DFT results

| crystal | space group | method | colour CIELAB (L*) | colour CIELAB (a*) | colour CIELAB (b*) | colour CIELAB (C*) |
|---|---|---|---|---|---|---|
| SrY4S5 | C2/m | r²SCAN | 84 | -4 | 48 | 48 |
| BaSr3Zn4 | P4/mmm | r²SCAN | 83 | 0.00 | 0.00 | 0.00 |
| Ca2Au6Ge3 | P-62m | r²SCAN | 81 | -2 | 9 | 9 |
| Y3Co2Ge7 | Cmmm | r²SCAN | 79 | -2 | 1 | 2 |
| Ca3Au4Zn2Sn2 | P-3m1 | r²SCAN | 82 | 2 | 7 | 7 |
| CaLaGa2 | Amm2 | r²SCAN | 77 | -3 | -1 | 3 |
| Sr2NiRuIn4 | Amm2 | r²SCAN | 75 | 7 | 3 | 8 |
| Sc4Mg3Rh | P4/mmm | r²SCAN | 76 | 1 | 3 | 3 |
| WRu2Be | Fm-3m | r²SCAN | 81 | -2 | -3 | 3 |
| Sc4Rh2Cu | R-3m | r²SCAN | 73 | 4 | 9 | 10 |
| Mg4PdSn | C2/c | r²SCAN | 86 | 1 | -1 | 1 |
| NbIrGa | P-6m2 | r²SCAN | 79 | -4 | -4 | 5 |
| PdAg12Au3 | P4/mmm | r²SCAN | 92 | -3 | 17 | 18 |
| ZrCo4Si2 | P42/mnm | r²SCAN | 82 | -4 | 8 | 9 |
| YHfGe4 | Amm2 | r²SCAN | 78 | 2 | 2 | 3 |
| Ac2RhSi3 | Fmmm | r²SCAN | 75 | -2 | 2 | 3 |
| La2AgC | Cmcm | r²SCAN | 78 | -3 | 8 | 8 |
| MoSi2-type Au2Al | - | r²SCAN | 82 | 5 | 1 | 5 |
| Pd3Cu7 | C2/m | r²SCAN | 83 | 1 | 6 | 6 |
| TaCo | P63/mmc | r²SCAN | 80 | 1 | 3 | 3 |
| Ta3ReRu | P4/mmm | r²SCAN | 79 | 3 | 0.00 | 3 |
| PdAg2S | Cmcm | r²SCAN | 69 | -1 | -1 | 2 |
| PdCuAu4 | C2/m | r²SCAN | 83 | 1 | 9 | 9 |
| Dy4CrGa12 | Im-3m | r²SCAN | 82 | 3 | 0.00 | 3 |
| Sc3PtAuIn3 | P-6 | r²SCAN | 79 | 2 | 6 | 6 |
| Nb3W2Mo4 | P-3m1 | r²SCAN | 81 | 3 | -1 | 3 |
| Au5Zn6 | Immm | r²SCAN | 88 | 1 | 8 | 8 |
| Au3GeSb | C2/m | r²SCAN | 85 | 0.00 | 3 | 3 |
| Mg3Zr5 | Pmm2 | r²SCAN | 82 | 1 | 2 | 3 |
| Ba2Ir3AuSn4 | P-4m2 | r²SCAN | 80 | -2 | 12 | 12 |
| C15 UAl2 | - | r²SCAN | 81 | 0.00 | 0.00 | 0.00 |
| Zr4Rh3Ge | Pm | r²SCAN | 79 | 1 | 3 | 3 |